Computed values

cyclo[C(CH2CH3)(SiI2)CHCHCHCH](ads) on CoSi2(111), Si-terminated
functional: rev-vdW-DF2
remark: some starts fell apart, so it may be short-lived
q_ads (Bader): -0.81 e
ΔΦ (after minus before adsorption) at one adsorbate per 1.49 nm²: -0.54 eV
highest harmonic wavenumber of the adsorbate: 3105 cm-1

1,3-dimethylimidazol-2-ylidene adsorbed on Si(100)-(2×1), with one H on each dimer atom, coverage 0.85 per nm², intact
functional: r²SCAN+rVV10
adsorbate net charge from Bader analysis: 0.04 e
ΔE_vac on adsorption: -0.97 eV

SiCl2OH surface species on an MoSi2(112) slab (tetragonal, Si-terminated)
functional: rev-vdW-DF2
q_ads (Bader): -0.58 e
ΔΦ (after minus before adsorption) at one adsorbate per 1.24 nm²: -0.14 eV
highest harmonic wavenumber of the adsorbate: 3575 cm-1

Ni(PF3)4(ads) on (Al,Ni)-terminated NiAl(110) with Al(CH3)(ads) already present at 4.9 nm⁻², lateral cell area: 1.64 nm²
functional: rev-vdW-DF2
q_ads (Bader): -0.12 e
Δφ on adsorption: 0.08 eV
highest harmonic wavenumber of the adsorbate: 896 cm-1

CH2CCH/Ru(10-11)
functional: rev-vdW-DF2
q_ads (Bader): -0.66 e
ΔΦ (after minus before adsorption) at one adsorbate per 0.93 nm²: -0.45 eV
highest harmonic wavenumber of the adsorbate: 3002 cm-1

CH3O adsorbed on Pt(111)
functional: rev-vdW-DF2
q_ads (Bader): -0.34 e
ΔΦ (after minus before adsorption) at one adsorbate per 1.29 nm²: -0.56 eV
highest harmonic wavenumber of the adsorbate: 3023 cm-1

MoO2(C2H4)F adsorbed on Mo(110)
functional: rev-vdW-DF2
q_ads (Bader): -2.37 e
ΔΦ (after minus before adsorption) at one adsorbate per 1.12 nm²: -0.09 eV
highest harmonic wavenumber of the adsorbate: 3020 cm-1

atomic H adsorbed on Si/Ti-terminated C54-TiSi2(131) (axes a < b < c)
functional: rev-vdW-DF2
q_ads (Bader): -0.51 e
ΔΦ (after minus before adsorption) at one adsorbate per 1.11 nm²: 0.04 eV
highest harmonic wavenumber of the adsorbate: 1167 cm-1

atomic N on the bare (-111) surface of monoclinic ZrO2, areal density of adsorbates: 0.75 nm⁻²
functional: r²SCAN+rVV10
remark: a bond of the surface opens
adsorbate net charge from Bader analysis: -0.52 e
ΔE_vac on adsorption: 0.20 eV
absolute net spin population of the adsorbate from Hirshfeld analysis: 0.51 μB

RuCp2 adsorbed on amorphous HfO2 with 6.7 F per nm², adsorbed without dissociation, 0.84/nm²
functional: r²SCAN+rVV10
remark: one small patch, and a learned potential made the glass; the surface is metastable, as it has a lower form
adsorbate net charge from Bader analysis: 0.08 e
ΔE_vac on adsorption: -0.96 eV

Zr(NMe2)4 adsorbed on α-cristobalite SiO2(101) with 2.4 OSiMe3 and 2.4 OH per nm², coverage 0.61 per nm², intact
functional: r²SCAN+rVV10
remark: one of several forms of this termination
adsorbate net charge from Bader analysis: 0.02 e
ΔE_vac on adsorption: 0.13 eV

IrH/Ir(111)
functional: rev-vdW-DF2
q_ads (Bader): -0.08 e
ΔΦ (after minus before adsorption) at one adsorbate per 1.03 nm²: -0.04 eV
highest harmonic wavenumber of the adsorbate: 2014 cm-1